Calculated properties

crystal & space group & case & theory & remark & result \\
\hline
TaSSe & P63mc & - & PBE+D3(BJ) & - & density of states within about 0.2 eV of the Fermi energy 0.755 states/eV per atom \\
CuAu2Pt3(100) slab & C2/m & film thickness 12.7 Å & DFT-PBE & - & density of states within about 0.2 eV of the Fermi energy 0.586 states/eV per atom \\
NiPtGe2(010) slab & P21/m & film thickness 3.6 Å & DFT-PBE & - & density of states within about 0.2 eV of the Fermi energy 0.485 states/eV per atom \\
silver indium selenide(100) slab & P4/nmm & film thickness 3.9 Å & PBE+D3(BJ) & - & density of states within about 0.2 eV of the Fermi energy 0.214 states/eV per atom \\
CsCl-type RhMg & Pm-3m & - & DFT (LDA) & doubtful & density of states within about 0.2 eV of the Fermi energy 0.668 states/eV per atom \\
Ni2PtCo2 & R3m & - & DFT-PBEsol & - & density of states within about 0.2 eV of the Fermi energy 1.223 states/eV per atom; spin polarization near EF -72.02 %; largest on-site spin moment 1.775 Bohr magnetons \\
ditantalum nitride(10-10) slab & P-3m1 & film thickness 10.8 Å & DFT (LDA) & - & density of states within about 0.2 eV of the Fermi energy 0.607 states/eV per atom \\
Ca2N & R-3m & (11-20) surface, 5.3 Å film & r²SCAN+rVV10 & - & density of states within about 0.2 eV of the Fermi energy 0.573 states/eV per atom \\
CrSeTe & P3m1 & two-dimensional crystal, number of layers: 2 & DFT-PBEsol & - & density of states within about 0.2 eV of the Fermi energy 0.540 states/eV per atom; spin polarization near EF 65.73 %; largest on-site spin moment 2.458 Bohr magnetons \\
Si2CGe & P-4m2 & - & DFT-PBE & - & density of states within about 0.2 eV of the Fermi energy 0.109 states/eV per atom \\
HfVO4 & Cmmm & (010) surface, 13.3 Å film & DFT-PBE & - & density of states within about 0.2 eV of the Fermi energy 0.436 states/eV per atom; largest on-site spin moment 1.132 Bohr magnetons \\
RuTiO4(010) slab & Cmmm & film thickness 13.3 Å & DFT (LDA) & - & density of states within about 0.2 eV of the Fermi energy 0.638 states/eV per atom; spin polarization near EF -11.59 %; largest on-site spin moment 0.405 Bohr magnetons \\